{"compound": "Si₃N₄/Al₀.₂₅Ga₀.₇₅N system (polar Al₀.₂₅Ga₀.₇₅N orientations)", "system": "N atom (bonded to 1 H at 1.02 Å and 2 Si at 1.75 to 1.81 Å; 2.7 Å from the defect's centre; 2.2 Å into the amorphous Si3N4 from the interface at the N face (000-1) of Al0.25Ga0.75N) at an N vacancy (charge 0; spin moment 1 μB; 3.7 Å into the amorphous Si3N4 from the interface at the N face (000-1) of Al0.25Ga0.75N) in a stack", "method": "PBEsol ΔSCF on HSE06 geometries", "remark": "atoms' shifts narrowly missed their lab check; one small model of the interface; the mean of any spin-split line; the carrier is trapped on other atoms nearby", "defect-induced shift in the N 1s binding energy of the same atom [eV]": -0.03}
{"compound": "amorphous HfO₂ bearing 6.7 fluorine atoms per square nanometer", "system": "N atom (bonded to H and 2 C, and to Hf of the surface; donating an H bond to F) of intact adsorbed HNMe2, areal coverage of 0.84 per square nanometer", "method": "r2SCAN ΔSCF on r2SCAN+rVV10 geometries", "remark": "not checked against measurements; one small patch, and a learned potential made the glass; the surface is metastable, as it has a lower form; a bond of the surface opens", "N 1s XPS binding-energy shift relative to N bonded to H and 2 C in HNMe2 vapour [eV]": 0.92, "initial-state part of the N 1s shift (relative to N bonded to H and 2 C in gaseous HNMe2) [eV]": 2.42, "final-state (screening) part of the N 1s shift (relative to N bonded to H and 2 C in gaseous HNMe2) [eV]": -1.50}
{"compound": "SiO2 on the polar faces of GaN", "system": "N atom (bonded to 4 Ga at 1.88 to 1.98 Å; 2.8 Å from the defect's centre; 1.4 Å into the GaN from the interface at the Ga face (0001) of GaN) at an O vacancy with added F (charge +1; 1.0 Å into the amorphous SiO2 from the interface at the Ga face (0001) of GaN) in a stack", "method": "r2SCAN ΔSCF on HSE06 geometries", "remark": "atoms' shifts narrowly missed their lab check; one small model of the interface", "shift in the nitrogen 1s core-electron binding energy from its mean inside the pristine GaN [eV]": 0.73}
{"compound": "clean GaAs(110) slab", "system": "N atom (bonded to 2 H and N, and to Ga of the surface) of intact adsorbed N2H4, areal coverage of 0.74 per square nanometer", "method": "r2SCAN ΔSCF on r2SCAN+rVV10 geometries", "remark": "not checked against measurements", "N 1s binding energy shift relative to N bonded to 2 H and N in gas-phase N₂H₄ [eV]": -0.17, "N 1s chemical shift in the initial-state approximation, referenced to nitrogen bonded to 2 H and one N in the free N₂H₄ molecule [eV]": 2.71, "final-state contribution to the N 1s core-level shift relative to N bonded to 2 H and N in gas-phase N₂H₄ [eV]": -2.88}
{"compound": "h-BN", "system": "V_B-Hᵢ pair, at the measured lattice, charge -2, atom: N with 1 H at 1.06 Å and 2 B at 1.40 to 1.41 Å, 1.1 Å from the defect", "method": "PBEsol ΔSCF on r2SCAN geometries", "remark": "such values missed their lab check", "N 1s binding energy shift with respect to the pristine bulk [eV]": -2.58}
{"compound": "SiO₂(101) (α-cristobalite, single SiOH: 4.9 nm⁻²)", "system": "N atom (in C7H12HfNO2; bonded to 2 C and Hf; accepting an H bond from O) of the adsorbed product of the step O-Hf(C5H5)(NMe2)2* + H2O2 → O-Hf(C5H5)(NMe2)(OOH)* + HNMe2 (earlier: HfCp(NMe2)3 binds at O-H and loses NMe2 as HNMe2), areal coverage of 0.61 per square nanometer", "method": "HSE06 ΔSCF on r2SCAN+rVV10 geometries", "remark": "not checked against measurements; the product may have lower forms", "nitrogen 1s core-electron binding-energy shift relative to N bonded to 2 C and Hf in gaseous HfCp(NMe2)3, averaged over 3 such atoms [eV]": 0.39}
{"compound": "clean GaN(101̄0) slab", "system": "N atom (in H3N2; bonded to 2 H and N, and to Ga of the surface; donating an H bond to N) of the adsorbed product of the step N2H4 → NHNH2* + H* (N2H4 dissociates at a bond to H), areal coverage of 1.01 per square nanometer", "method": "HSE06 ΔSCF on r2SCAN+rVV10 geometries", "remark": "not checked against measurements; the product may have lower forms", "N 1s binding energy shift relative to N bonded to 2 H and N in gas-phase N₂H₄ [eV]": -0.30}
{"compound": "clean TiN(100) slab", "system": "N atom (in C9H17N2Zr; bonded to 2 C and Zr, and to Ti of the surface; one of 2 alike) of the adsorbed product of the step ZrCp(NMe2)3 → Zr(C5H5)(NMe2)2* + NMe2*, areal coverage of 0.86 per square nanometer", "method": "PBEsol ΔSCF on r2SCAN+rVV10 geometries", "remark": "not checked against measurements; the program warned about the relaxation's electronic state; the product may have lower forms", "core-level N 1s binding-energy shift (relative to N bonded to 2 C and Zr in gaseous ZrCp(NMe2)3, a mean over 3 such atoms, after adding the adsorbate-free surface's work function) [eV]": -1.02}
{"compound": "bare (110)-oriented tungsten surface", "system": "N atom (in C2H6N; bonded to 2 C, and to 2 W of the surface) of the adsorbed product of the step Ta(NMe2)5 → Ta(NMe2)4* + NMe2*, areal coverage of 0.88 per square nanometer", "method": "PBEsol ΔSCF on r2SCAN+rVV10 geometries", "remark": "not checked against measurements; the product may have lower forms", "core-level N 1s binding-energy shift (relative to N bonded to 2 C and Ta in gaseous Ta(NMe2)5, a mean over 5 such atoms, after adding the adsorbate-free surface's work function) [eV]": 0.82}
{"compound": "bare AlN(10-10)", "system": "N atom (in C8H24N4Ta; bonded to 2 C and Ta, and to Al of the surface; one of 2 alike) of reacted Ta(NMe2)5 (split into C8H24N4Ta (on Al and N) and C2H6N (on Al)), coverage 0.59 per nm²", "method": "PBEsol ΔSCF on r2SCAN+rVV10 geometries", "remark": "not checked against measurements; other products may be lower", "nitrogen 1s core-level binding-energy shift relative to N bonded to 2 C and Ta in gaseous Ta[N(CH3)2]5, mean of 5 atoms of this kind [eV]": 1.23}
{"compound": "bare Mo(110)", "system": "N atom (in C10H24N3W; bonded to 2 C and W) of reacted W(NtBu)2(NMe2)2 (split into C10H24N3W (on Mo) and C2H6N (on Mo)), coverage 0.65 per nm²", "method": "RPBE ΔSCF on r2SCAN+rVV10 geometries", "remark": "not checked against measurements; other products may be lower", "core-level N 1s binding-energy shift (relative to N bonded to 2 C and W in gaseous W(NtBu)2(NMe2)2, after adding the adsorbate-free surface's work function) [eV]": -0.33}
{"compound": "hydroxylated α-Al2O3(0001), with 15.3 bridging OH per nm²", "system": "N atom (bonded to 2 C and Al; accepting an H bond from O; one of 3 alike) of intact adsorbed Al(NMe2)3, coverage 0.73 per nm²", "method": "PBEsol ΔSCF on r2SCAN+rVV10 geometries", "remark": "not checked against measurements", "N 1s XPS chemical shift from N bound to 2 C and one Al in gas-phase Al[N(CH3)2]3 [eV]": -1.71}
{"compound": "Al₂SiO₅/GaN(0001) interface", "system": "N atom (bonded to 1 Si at 1.78 Å and 3 Ga at 2.00 to 2.01 Å; bonded to the added Si; 1.5 Å into the GaN from the interface at the Ga face (0001) of GaN) at a Ga dangling bond (backed by three N) with Si in place of the Ga (charge +1; spin moment 1 μB; 1.0 Å into the GaN from the interface at the Ga face (0001) of GaN) in a stack", "method": "PBEsol ΔSCF on HSE06 geometries", "remark": "atoms' shifts narrowly missed their lab check; one small model of the interface; the mean of any spin-split line", "defect-induced shift in the N 1s binding energy of the same atom [eV]": 0.94}
{"compound": "amorphous InGaZnO₄ bearing 6.9 OH groups per square nanometer", "system": "N atom (in C8H18N2W; bonded to C and W) of the adsorbed product of the step O-H* + O-W(NtBu)2(NMe2)* → (O)2W(NtBu)2* + HNMe2 (earlier: W(NtBu)2(NMe2)2 binds at O-H and loses NMe2 as HNMe2), areal coverage of 0.86 per square nanometer", "method": "r2SCAN ΔSCF on r2SCAN+rVV10 geometries", "remark": "not checked against measurements; one small patch, and a learned potential made the glass; the surface is metastable, as it has a lower form; the product may have lower forms", "core-level N 1s binding-energy shift (relative to N bonded to C and W in gaseous W(NtBu)2(NMe2)2) [eV]": -0.06, "initial-state part of the N 1s shift (relative to N bonded to C and W in gaseous W(NtBu)2(NMe2)2) [eV]": 0.63, "final-state (screening) part of the N 1s shift (relative to N bonded to C and W in gaseous W(NtBu)2(NMe2)2) [eV]": -0.69}
{"compound": "hydroxyl-covered hexagonal La₂O₃(0001) bearing 10.0 OH groups per square nanometer", "system": "N atom (in C8H20N2OTa; bonded to C and Ta; accepting an H bond from O) of the adsorbed product of the step O-Ta(NtBu)(NEt2)2* + H2O → O-Ta(NtBu)(NEt2)(OH)* + HNEt2 (earlier: Ta(NtBu)(NEt2)3 binds at O-H and loses NEt2 as HNEt2), areal coverage of 0.83 per square nanometer", "method": "PBEsol ΔSCF on r2SCAN+rVV10 geometries", "remark": "not checked against measurements; one of several forms of this termination; the surface is metastable, as it has a lower form; the product may have lower forms; a little less sure, as it converged slowly", "core-level N 1s binding-energy shift (relative to N bonded to C and Ta in gaseous Ta(NtBu)(NEt2)3) [eV]": -1.72}
{"compound": "bare CoSi₂(111) slab whose topmost trilayer is Si–Co–Si", "system": "N atom (in C2H6N; bonded to 2 C, and to Si of the surface) of reacted Ta(NMe2)5 (split into C8H24N4Ta (on Co and Si) and C2H6N (on Si)), areal coverage of 0.91 per square nanometer", "method": "RPBE ΔSCF on r2SCAN+rVV10 geometries", "remark": "not checked against measurements; other products may be lower", "core-level N 1s binding-energy shift (relative to N bonded to 2 C and Ta in gaseous Ta(NMe2)5, a mean over 5 such atoms, after adding the adsorbate-free surface's work function) [eV]": 0.26}